Calculations on the cesium scandium manganese iodide CsScMnI6 (space group P312) with PBEsol+DMFT yield a largest screened d-shell local moment in the paramagnetic phase of 4.844 μB and a highest instantaneous on-site magnetic moment of the d electrons of 4.860 μB.
Calculations on the Hf-Zr-Ag compound HfZrAg (space group I4mm) with PBEsol (remark: without LO-TO splitting) yield a top zone-centre optical mode of 187 cm-1.